We ran DD-RSH-CAM on a neutral O interstitial in Sc5Al3N8 in P4mm (32-atom cell) and found that its theoretical largest gap near E_F is 1.771 eV and its theoretical gap between the highest occupied and lowest unoccupied levels is 1.771 eV. We ran PBEsol+DMFT on ordered Ta0.5Nb0.5Zn in P4mm and found that its theoretical energy gap is 0.00 eV. When a neutral S interstitial in Ba4Bi2S in C2/m (28-atom cell) is calculated with r²SCAN, the maximum atomic displacement in the host lattice is 1.044 Å. When Sc4SnGeN in Cmcm is calculated with GGA-PBEsol, the DOS near E_F (about ±0.4 eV) is 0.641 states/eV per atom and the enthalpy of mixing ΔH_mix from the I4/mmm end members Sc4Sn2N and Sc4Ge2N is 16.09 meV per atom.